Within LAK on r2SCAN geometries, an H atom (neighbours Zn at 1.64 Å (which has 3 O), In at 1.95 Å (5 O); nearest O at 2.73 and 2.74 Å) at an O vacancy holding one H (charge +1; as H on metal; the missing O was bonded to 2 In and 1 Zn; nearest metals Zn at 1.8 Å, In at 2.1 Å, Zn at 2.7 Å, In at 2.7 Å and Zn at 2.9 Å) in amorphous indium zinc oxide with an atomic In:Zn ratio of 1:3 (remark: such values missed their lab check, which had only other elements; a learned potential made the glass; includes a lasting rearrangement of the glass) is found to have a ²H C_Q of 0.078 MHz and a η_Q of 0.08.
An H atom (neighbours Zn at 1.58 Å (which has 3 O), Zn at 1.70 Å (4 O); nearest O at 2.24 and 2.53 Å) at an O vacancy holding one H (charge -1; as H on metal; the missing O was bonded to 4 Zn; nearest metals Zn at 1.5 Å, Zn at 1.7 Å, In at 2.1 Å, Zn at 2.7 Å and Zn at 3.3 Å) in amorphous mixed oxide of indium, gallium and zinc in the atomic proportions 1:1:4 was studied in LAK on r2SCAN geometries (remark: such values missed their lab check, which had only other elements; a learned potential made the glass; it may ionize in a larger cell; metals trap two of the electrons, and in HSE06 such forms are almost never as stable as charge +1), where its ²H C_Q equals 0.069 MHz and its η_Q equals 0.53.
An H atom (of a hydroxyl; nearest O at 0.969 and 2.25 Å; its O has In at 2.18 Å (which has 3 O), In at 2.38 Å (6 O), In at 2.42 Å (5 O)) at interstitial H (charge -1; as a hydroxyl; nearest metals Ga at 2.6 Å, In at 2.7 Å, In at 2.7 Å, In at 2.9 Å and Zn at 3.0 Å) in amorphous InGaZnO4 of low density (5.24 g/cm³) was studied in DFT (r2SCAN) (remark: such values missed their lab check, which had only other elements; a learned potential made the glass; metals trap two of the electrons, and in HSE06 such forms are almost never as stable as charge +1; includes a lasting rearrangement of the glass), where its ²H C_Q equals 0.289 MHz and its η_Q equals 0.04.
Within DFT (r2SCAN), an H atom (neighbours Zn at 1.66 Å (which has 3 O), Zn at 1.67 Å (3 O); nearest O at 2.69 and 2.73 Å) at an O vacancy holding one H (charge +1; as H on metal; the missing O was bonded to 1 Ga and 2 Zn; nearest metals Zn at 1.7 Å, Zn at 1.8 Å, Ga at 2.6 Å, Zn at 3.1 Å and Ga at 3.2 Å) in amorphous In-Ga-Zn oxide (In:Ga:Zn = 1:1:2) (remark: such values missed their lab check, which had only other elements; a learned potential made the glass) is found to have a ²H C_Q of 0.062 MHz and a η_Q of 0.47.
An H atom (of a hydroxyl; nearest O at 0.971 and 2.00 Å; its O has In at 2.19 Å (which has 6 O), In at 2.19 Å (7 O), In at 2.40 Å (6 O)) at interstitial H (charge -1; as a hydroxyl; nearest metals Ga at 2.4 Å, In at 2.4 Å, Zn at 2.6 Å, In at 2.8 Å and In at 3.1 Å) in amorphous In-Ga-Zn oxide (In:Ga:Zn = 10:1:1) was studied in LAK on r2SCAN geometries (remark: such values missed their lab check, which had only other elements; a learned potential made the glass; metals trap two of the electrons, and in HSE06 such forms are almost never as stable as charge +1; includes a lasting rearrangement of the glass), where its ²H C_Q equals 0.272 MHz and its η_Q equals 0.06.
Within LAK on r2SCAN geometries, an H atom (neighbours Ga at 1.69 Å (which has 3 O), In at 2.03 Å (5 O); nearest O at 2.53 and 2.61 Å) at an O vacancy holding one H (charge -1; as H on metal; the missing O was bonded to 1 In and 2 Ga; nearest metals Ga at 1.8 Å, In at 2.1 Å, Ga at 2.7 Å, In at 3.2 Å and Zn at 3.3 Å) in amorphous mixed oxide of indium, gallium and zinc in the atomic proportions 2:1:1 (remark: such values missed their lab check, which had only other elements; a learned potential made the glass; it may ionize in a larger cell; metals trap two of the electrons, and in HSE06 such forms are almost never as stable as charge +1; includes a lasting rearrangement of the glass) is found to have a ²H C_Q of 0.046 MHz and a η_Q of 0.55.
An H atom (neighbours Ga at 1.63 Å (which has 4 O), Zn at 1.80 Å (5 O); nearest O at 2.31 and 2.44 Å) at interstitial H (charge -1; as H on metal; nearest metals Ga at 1.6 Å, Zn at 1.8 Å, Zn at 2.8 Å, Ga at 2.9 Å and Ga at 2.9 Å) in amorphous gallium zinc oxide with an atomic Ga:Zn ratio of 1:2 was studied in HSE06 on r2SCAN geometries (remark: such values missed their lab check, which had only other elements; a learned potential made the glass; usually not the lowest form at this charge), where its ²H C_Q equals 0.060 MHz and its η_Q equals 0.52.
An H atom (neighbours Ga at 1.57 Å (which has 3 O), Zn at 1.77 Å (4 O); nearest O at 2.30 and 2.52 Å; H at 2.03 Å) at an O vacancy holding two H (charge 0; as two H on metals; the missing O was bonded to 3 Ga; nearest metals Ga at 1.8 Å, Ga at 2.0 Å, Ga at 2.4 Å, Ga at 2.8 Å and Zn at 3.2 Å) in amorphous In-Ga-Zn oxide (In:Ga:Zn = 1:4:1) was studied in HSE06 on r2SCAN geometries (remark: such values missed their lab check, which had only other elements; a learned potential made the glass), where its ²H C_Q equals 0.099 MHz and its η_Q equals 0.14.
Within LAK on r2SCAN geometries, an H atom (of a hydroxyl; nearest O at 0.968 and 2.42 Å; its O has Ga at 1.92 Å (which has 4 O), Ga at 1.93 Å (5 O)) at interstitial H (charge +1; as a hydroxyl; nearest metals Ga at 2.5 Å, Ga at 2.6 Å, Ga at 2.9 Å, Ga at 3.0 Å and Ga at 3.3 Å) in amorphous Ga2O3 (remark: such values missed their lab check, which had only other elements; a learned potential made the glass) is found to have a ²H C_Q of 0.290 MHz and a η_Q of 0.07.
An H atom (neighbours In at 1.87 Å (which has 5 O), In at 2.00 Å (5 O); nearest O at 2.47 and 2.51 Å) at interstitial H (charge -1; as H on metal; nearest metals In at 1.9 Å, In at 2.0 Å, Ga at 2.8 Å, Ga at 3.0 Å and In at 3.5 Å) in amorphous In-Ga-Zn oxide (In:Ga:Zn = 3:2:1) was studied in HSE06 on r2SCAN geometries (remark: such values missed their lab check, which had only other elements; a learned potential made the glass; the structure isn't a minimum in HSE06; usually not the lowest form at this charge), where its ²H C_Q equals 0.038 MHz and its η_Q equals 0.75.
An H atom (of a hydroxyl; nearest O at 0.989 and 1.89 Å; its O has Ga at 2.12 Å (which has 5 O), In at 2.23 Å (5 O), In at 2.25 Å (5 O)) at interstitial H (charge +1; as a hydroxyl; nearest metals In at 2.4 Å, Ga at 2.6 Å, In at 2.7 Å, In at 2.9 Å and Ga at 3.2 Å) in amorphous indium gallium oxide with an atomic In:Ga ratio of 3:1 was studied in HSE06 on r2SCAN geometries (remark: such values missed their lab check, which had only other elements; a learned potential made the glass), where its ²H C_Q equals 0.231 MHz and its η_Q equals 0.03.
Within DFT (r2SCAN), an H atom (neighbours Zn at 1.62 Å (which has 3 O), In at 2.04 Å (5 O); nearest O at 2.71 and 2.83 Å) at interstitial H (charge -1; as H on metal; nearest metals Zn at 1.6 Å, In at 2.0 Å, Zn at 3.0 Å, Ga at 3.1 Å and Zn at 3.2 Å) in amorphous mixed oxide of indium, gallium and zinc in the atomic proportions 5:1:6 (remark: such values missed their lab check, which had only other elements; a learned potential made the glass; usually not the lowest form at this charge) is found to have a ²H C_Q of 0.069 MHz and a η_Q of 0.14.